Simulation summary

Crystal & System & Method & r(W-H) [Å] & min. W-W bond distance [Å] & Largest bonded W–W distance [Å] \\
\hline
uncovered (110) face of tungsten & surface W atom (bonded to H and 10 W; level with the adsorbate-free surface's top heavy atom) beside intact adsorbed SiMe3(NEt2), adsorbate coverage of 0.88 per nm² & r2SCAN+rVV10 & 2.20 & 2.68 & 3.18 \\